{"formula": "diindium tritelluride (In2Te3)", "sg": "I41md", "case": "holes", "xc": "r2SCAN with spin–orbit coupling", "Seebeck coefficient at 300 K and a carrier concentration of 1e+18 cm⁻³ [μV/K]": 393, "Seebeck coefficient at 300 K and a carrier concentration of 1e+19 cm⁻³ [μV/K]": 208, "Seebeck coefficient at 300 K and a carrier concentration of 1e+20 cm⁻³ [μV/K]": 86, "Seebeck coefficient at 300 K and a carrier concentration of 1e+21 cm⁻³ [μV/K]": 38}
{"formula": "SrGa2Te4", "sg": "Cccm", "xc": "r2SCAN+rVV10 and r2SCAN", "α_e": 0.518, "polaronic binding energy of a conduction electron [meV]": 11, "electron-polaron mass m_pol [m_0]": 0.25, "mean longitudinal optical phonon energy [meV]": 21}
{"formula": "TiAuIn", "sg": "F-43m", "xc": "r²SCAN", "gravimetric heat capacity at constant volume (298 K) [J g⁻¹ K⁻¹]": 0.198}
{"formula": "zirconium molybdate (ZrMo2O8)", "sg": "P-3m1", "case": "holes", "xc": "HSE06 with spin–orbit coupling", "Seebeck coefficient at 900 K and a carrier concentration of 1e+18 cm⁻³ [μV/K]": 884, "Seebeck coefficient at 900 K and a carrier concentration of 1e+19 cm⁻³ [μV/K]": 686, "Seebeck coefficient at 900 K and a carrier concentration of 1e+20 cm⁻³ [μV/K]": 488, "Seebeck coefficient at 900 K and a carrier concentration of 1e+21 cm⁻³ [μV/K]": 290}
{"formula": "K2MnU3O11", "sg": "R-3c", "xc": "r2SCAN+U and HSE06", "static dielectric constant ε_0": 20.0}
{"formula": "Lu6WO12", "sg": "R-3", "xc": "r²SCAN", "energy above the convex hull [meV atom⁻¹]": 0.0, "cohesive energy [eV per atom]": 7.18, "mass per unit volume [g/cm^3]": 9.76, "E_form (SOC) [eV per atom]": -3.589}
{"formula": "NaCuZrS3", "sg": "Cmcm", "case": "conduction electrons", "xc": "r2SCAN with spin–orbit coupling", "remark": "The undoped crystal's own electrons and holes change the coefficient by 10 μV/K or more up to 10¹⁸ per cm³ at 600 K and up to 10¹⁹ at 900 K, and the second set's often at heavier doping and lower temperature too. Those values hang on the gap, and on giving electrons and holes the same relaxation time. r2SCAN usually makes a gap too narrow. HSE06 gives these bands a gap of 1.40 eV", "Seebeck coefficient at 300 K and a carrier concentration of 1e+18 cm⁻³ [μV/K]": -598, "Seebeck coefficient at 300 K and a carrier concentration of 1e+19 cm⁻³ [μV/K]": -402, "Seebeck coefficient at 300 K and a carrier concentration of 1e+20 cm⁻³ [μV/K]": -222, "Seebeck coefficient at 300 K and a carrier concentration of 1e+21 cm⁻³ [μV/K]": -72}
{"formula": "strontium diselenite (SrSe2O5)", "sg": "P-1", "xc": "r²SCAN", "remark": "without LO-TO splitting", "highest-frequency Γ mode without LO–TO splitting [1/cm]": 886}
{"formula": "MgCdGe2P4", "sg": "I-4", "xc": "r²SCAN", "n_o": 3.066, "index of refraction for c-polarized light": 3.111}
{"formula": "Ag3VS4", "sg": "Pmn21", "xc": "r²SCAN", "frequency ω of the strongest infrared-active mode [1/cm]": 453, "band strength A of the most intense IR absorption [km/mol]": 1113, "combined IR intensity of all vibrational modes [km/mol]": 3199, "ω_LO,max [1/cm]": 485}
{"formula": "Y2MgCu2", "sg": "P4/mbm", "xc": "r²SCAN", "E_f [eV per atom]": -0.23}
{"formula": "C14H18CdO12S2", "sg": "P-1", "case": "holes", "xc": "HSE06 with spin–orbit coupling", "remark": "The holes are so heavy that they may hop rather than move in bands, which the calculation assumes", "Seebeck coefficient at 900 K and a carrier concentration of 1e+18 cm⁻³ [μV/K]": 759, "Seebeck coefficient at 900 K and a carrier concentration of 1e+19 cm⁻³ [μV/K]": 560, "Seebeck coefficient at 900 K and a carrier concentration of 1e+20 cm⁻³ [μV/K]": 361, "Seebeck coefficient at 900 K and a carrier concentration of 1e+21 cm⁻³ [μV/K]": 158}
{"formula": "CdIn4As4Se", "sg": "R3m", "xc": "r2SCAN with spin–orbit coupling", "remark": "The undoped crystal's own electrons and holes change the coefficient by 10 μV/K or more up to 10¹⁸ per cm³ at 300 K, up to 10¹⁹ at 600 K and up to 10²⁰ at 900 K, and the second set's often at heavier doping and lower temperature too. Those values, of which some even have their sign reversed, hang on the gap, and on giving electrons and holes the same relaxation time. r2SCAN usually makes a gap too narrow. HSE06 gives these bands a gap of 0.35 eV", "n_i at 300 K [cm^-3]": 1.6e+17, "n_i at 600 K [cm^-3]": 1.1e+18, "n_i at 900 K [cm^-3]": 3.3e+18}
{"formula": "Mg4AuIn2", "sg": "I4/mmm", "xc": "PBEsol with spin–orbit coupling", "electron–phonon mass-enhancement parameter λ": 0.35, "percentage of the electron-phonon coupling constant λ from the three lowest branches [%]": 26, "T_c [K]": 0.00, "anisotropic superconducting transition temperature [K]": 0.00, "γ (with electron-phonon mass enhancement) [mJ/(K² mol of formula units)]": 7.4, "spin-summed density of states at the Fermi energy [per eV per atom]": 0.33}
{"formula": "Cs2YbCl4", "sg": "I4/mmm", "xc": "r2SCAN+rVV10", "avg. on-site spring constant k of Cs [N/m]": 23, "avg. on-site spring constant k of Yb [N/m]": 114, "avg. on-site spring constant k of Cl [N/m]": 48}
{"formula": "Ba2FeInO5", "sg": "Imma", "xc": "r2SCAN+U", "rate of change of the top mode's frequency with pressure [cm-1/GPa]": 5.9, "mode Grüneisen parameter γ(ω_max)": 0.83, "lowest mode Grüneisen constant from 50 cm-1 upwards": -0.31, "bulk modulus B [GPa]": 107}
{"formula": "CaSn4Te5", "sg": "Immm", "xc": "r2SCAN with spin–orbit coupling", "remark": "The undoped crystal's own electrons and holes change the coefficient by 10 μV/K or more up to 10¹⁸ per cm³ at 600 K and up to 10¹⁹ at 900 K, and the second set's often at heavier doping and lower temperature too. Those values hang on the gap, and on giving electrons and holes the same relaxation time. r2SCAN usually makes a gap too narrow. HSE06 gives these bands a gap of 0.40 eV", "S (undoped, 300 K) [μV/K]": 110, "S (undoped, 600 K) [μV/K]": 67, "S (undoped, 900 K) [μV/K]": 50}
{"formula": "KFe3(SeO4)2(OH)6", "sg": "R-3m", "xc": "r2SCAN+U", "remark": "without LO-TO splitting", "highest-frequency Γ mode without LO–TO splitting [1/cm]": 3580}
{"formula": "Pt2SnSi2", "sg": "P63/mmc", "xc": "r²SCAN", "electron–phonon mass-enhancement parameter λ": 0.41, "percentage of the electron-phonon coupling constant λ from the three lowest branches [%]": 27, "T_c [K]": 0.28, "anisotropic superconducting transition temperature [K]": 0.41, "McMillan superconducting critical temperature [K]": 0.35, "critical temperature T_c estimated with the Allen–Dynes equation [K]": 0.35}
{"formula": "Na3MoO3F3", "sg": "R3", "xc": "r²SCAN", "remark": "without LO-TO splitting", "highest-frequency Γ mode without LO–TO splitting [1/cm]": 919}
{"formula": "FrY3F10", "sg": "Fm-3m", "case": "for T = 300 K", "xc": "r²SCAN", "phonon frequency below which 50% of the heat is carried [1/cm]": 49, "phonon frequency below which 90% of the heat is carried [1/cm]": 167}
{"formula": "Cu4NiSi2S7", "sg": "P1", "xc": "r²SCAN", "energy above the convex hull [meV atom⁻¹]": 4, "cohesive energy [eV per atom]": 4.14, "mass per unit volume [g/cm^3]": 4.05}
{"formula": "chalcopyrite cadmium tin phosphide", "case": "for T = 600 K", "xc": "r2SCAN+rVV10", "100 × F_cubic/F_harmonic at classical thermal displacements": 25, "four-phonon scattering as a percentage of all scattering of heat-carrying phonons": 29, "100 × κ_C/(κ_P + κ_C)": 2}
{"formula": "MoN2", "sg": "P-6m2", "xc": "r2SCAN with spin–orbit coupling", "remark": "The undoped crystal's own electrons and holes change the coefficient by 10 μV/K or more up to 10¹⁸ per cm³ at 900 K, and the second set's often at heavier doping and lower temperature too. Those values hang on the gap, and on giving electrons and holes the same relaxation time. r2SCAN usually makes a gap too narrow. HSE06 gives these bands a gap of 1.17 eV", "ratio of electrical conductivity to relaxation time at 600 K without doping [×10¹⁸ per Ω m s]": 0.00040, "ratio of electrical conductivity to relaxation time at 900 K without doping [×10¹⁸ per Ω m s]": 0.021}